Compound, Space group, Case, Theory, Remark, Result
c-Si, -, "(N_{i} + C_{i}) complex, charge -1", DFT (r2SCAN), such values missed their lab check; one k-point can split like atoms by about 0.3 eV; the frozen core may make Si's shifts 10 to 20% too large, "mean initial-state Si 2p binding energy shift of 2 atoms at 1.2 Å from the defect centre, relative to the pristine crystal -0.48 eV; initial-state ΔEB(Si 2p), defective minus perfect crystal, for a single atom 3.0 Å from the defect centre (lower signed value of 2 site types there) -0.68 eV; initial-state chemical shift of the silicon 2p binding energy, referenced to the perfect lattice, for the atom with the higher value of 2 distinct kinds lying 3.0 Å from the centre of the defect -0.04 eV; mean initial-state Si 2p binding energy shift of 4 atoms at 3.1 Å from the defect centre, relative to the pristine crystal -0.60 eV; mean initial-state Si 2p binding energy shift of 2 atoms at 4.1 Å from the defect centre, relative to the pristine crystal -0.34 eV; initial-state Si 2p core-level binding energy shift relative to the pristine crystal, averaged over 2 atoms at 4.2 Å from the defect center (lower value of 2 inequivalent site types at that distance) -0.52 eV"
α-quartz SiO2, P3221, "C on O's site, charge +2", DFT (r2SCAN), such values missed their lab check; the frozen core may make Si's shifts 10 to 20% too large, initial-state Si 2p core-level binding energy shift relative to the pristine crystal for an atom 1.0 Å from the defect center 2.76 eV; initial-state Si 2p core-level binding energy shift relative to the pristine crystal for an atom 2.7 Å from the defect center 1.82 eV; initial-state Si 2p core-level binding energy shift relative to the pristine crystal for an atom 3.3 Å from the defect center 2.39 eV; initial-state Si 2p core-level binding energy shift relative to the pristine crystal for an atom 3.4 Å from the defect center 1.69 eV; initial-state Si 2p core-level binding energy shift relative to the pristine crystal for an atom 3.9 Å from the defect center 2.46 eV; initial-state Si 2p core-level binding energy shift relative to the pristine crystal for an atom 4.0 Å from the defect center 2.49 eV
4H-SiC, P63mc, "(C_{i} + As_{Si}) complex, 4H polytype, charge -1, on the Si site with 4 C at 1.89 to 1.90 Å", DFT (r2SCAN), such values missed their lab check; the frozen core may make Si's shifts 10 to 20% too large, initial-state Si 2p core-level binding energy shift relative to the pristine crystal for an atom 2.3 Å from the defect center -0.61 eV; initial-state Si 2p core-level binding energy shift relative to the pristine crystal for an atom 2.7 Å from the defect center -0.60 eV; initial-state Si 2p core-level binding energy shift relative to the pristine crystal for an atom 2.9 Å from the defect center -0.68 eV; initial-state Si 2p core-level binding energy shift relative to the pristine crystal for an atom 3.1 Å from the defect center -0.68 eV; initial-state Si 2p core-level binding energy shift relative to the pristine crystal for an atom 3.2 Å from the defect center -0.47 eV; initial-state Si 2p core-level binding energy shift relative to the pristine crystal for an atom 3.3 Å from the defect center -0.48 eV